First-principles data

crystal	system	method	remark	result
α-cristobalite SiO2(101) with 4.9 single silanols per nm²	reaction O-H* + Ta(OEt)5 → O-Ta(OEt)4* + EtOH (first ligand exchange), 1.63 nm² cell	r²SCAN+rVV10	-	calculated gap of the thin slab with its surface states (before the step) 6.71 eV; calculated gap of the thin slab with its surface states (at the transition state) 5.17 eV; calculated gap of the thin slab with its surface states (after the step, with any gaseous product gone) 5.14 eV
amorphous Si3N4 with 4.3 NH2 and 4.3 NH per nm²	etch step (*N)SiF3 + HCl(g) → *NH + SiClF3(g) (HCl breaking the last Si-N back bond; once the site has reacted with 2 HF; the site also has a dative bond to *NH2), at the Si that starts bonded to F at 1.61, F at 1.61, F at 1.63, N at 1.73 and N at 2.15 Å, whose 1.73 Å bond breaks, 1.16 nm² cell	HSE06-D3(BJ)//r²SCAN+rVV10	one patch of a glass that a learned potential made; one site of one small amorphous model; the surface is metastable, as it has a lower form	calculated gap of the thin slab with its surface states (before the step) 4.64 eV; highest occupied level of the slab (before the step, relative to vacuum) -5.59 eV; lowest unoccupied level of the slab (before the step, relative to vacuum) -0.95 eV
otherwise clean, 2×1-reconstructed silicon(001)	reaction SnCl3* → SnCl2* + Cl* (decomposition of an adsorbed fragment; the group's Cl moves to a surface Si atom that is three or more bonds from its site, and its Sn atom bonds to a surface Si atom that is three or more bonds from its site) at neighbouring atoms of two dimers in one row (Si-SnCl3 and Si-Cl), simulation cell of area 2.36 nm²	HSE06-D3(BJ)//r²SCAN+rVV10	its k-points omit Γ, so the gap may be too wide; the surface rearranged as it relaxed	calculated gap of the thin slab with its surface states (before the step) 0.89 eV; highest occupied level of the slab (before the step, relative to vacuum) -5.27 eV; lowest unoccupied level of the slab (before the step, relative to vacuum) -4.37 eV